Calculated properties

According to r2SCAN+rVV10, a disordered solid solution of Si0.026Mo0.974S2 (R3m) (remark: The semilocal gap was 0.09 eV narrower at other k-points than at the end members' valleys, so the gap is too wide by about that) has a mean nearest-neighbour Mo–S distance of 2.40 Å and a mean nearest-neighbour Si–S distance of 2.33 Å.